{"compound": "F3K3Mo2O6", "space_group": "P6_3/mmc, #194", "method": "DFT-r2SCAN", "shortest Mo–O distance [Å]": 1.73, "shortest Mo–F distance [Å]": 2.18, "shortest K–O distance [Å]": 2.78}
{"compound": "YCuSnSe3", "space_group": "P21/m", "method": "DFT-r2SCAN", "shortest Cu–Se distance [Å]": 2.45, "shortest Sn–Se distance [Å]": 2.79, "shortest Y–Se distance [Å]": 2.86}
{"compound": "BaFe2O6Sr2", "space_group": "I4/mmm, #139", "method": "r²SCAN+U", "shortest Fe–O distance [Å]": 1.87, "shortest Sr–O distance [Å]": 2.46, "shortest Ba–O distance [Å]": 2.73}
{"compound": "Mn5Pd6Sn", "space_group": "P2/m, #10", "method": "DFT-r2SCAN", "shortest Mn–Pd distance [Å]": 2.71, "shortest Pd–Sn distance [Å]": 2.76}
{"compound": "Ba6NSb2Se", "space_group": "P2_1/c, #14", "method": "r²SCAN+rVV10", "shortest Ba–N distance [Å]": 2.72, "shortest Ba–Se distance [Å]": 3.18, "shortest Ba–Sb distance [Å]": 3.47}
{"compound": "Zr4CN", "space_group": "Imma", "method": "DFT-r2SCAN", "shortest Zr–N distance [Å]": 2.27, "shortest Zr–C distance [Å]": 2.28}
{"compound": "Sm3ReO8", "space_group": "P21/c", "method": "DFT-r2SCAN", "shortest Re–O distance [Å]": 1.80, "shortest Sm–O distance [Å]": 2.23}
{"compound": "InLa2Rb3S6", "space_group": "C2/m, #12", "method": "r²SCAN+rVV10", "shortest In–S distance [Å]": 2.72, "shortest La–S distance [Å]": 2.90, "shortest Rb–S distance [Å]": 3.29}